Simulation summary

| compound | space group | functional | remark | formation energy [eV per atom] | experimental value |
|---|---|---|---|---|---|
| PbGeO4 | I41md | DFT (PBEsol) | doubtful: it includes the strain energy of another functional's geometry | -1.24 | - |
| W3NbSe2Te6 | No. 6 | r²SCAN+D3(BJ) | - | -0.29 | - |
| Rb7VPAs3 | No. 31 | DFT (PBE) | - | -0.35 | - |
| α-PbO | - | optB88-vdW | - | -1.26 | formation enthalpy = -51.5 kcal/mol (litharge, 298 K) |
| AuYTe2 | No. 160 | r2SCAN meta-GGA | doubtful: it includes the strain energy of another functional's geometry | -0.88 | - |
| Co4HfZrSi4 | No. 12 | PET-OMat-S (machine-learned potential) | - | -0.78 | - |
| GaAl2P2As | P3m1 | DFT (PBE) | - | -0.54 | - |
| HfZr2MoN4 | C2/m | DFT-LDA | doubtful: it includes the strain energy of another functional's geometry | -1.79 | - |
| CaPbF4 | No. 129 | DFT-LDA | doubtful: it includes the strain energy of another functional's geometry | -3.14 | - |
| B2NSb | No. 160 | MACE-MPA-0 (machine-learned potential) | doubtful: it relaxed to a cell whose proportions differ from the given one's by over 8% | 0.54 | - |
| Sn2Pt2S7Se | Cm | PET-OMAD-S (machine-learned potential) | - | -0.44 | - |
| Cr2Fe2C | No. 123 | rev-vdW-DF2 | doubtful: it includes the strain energy of another functional's geometry | 0.12 | - |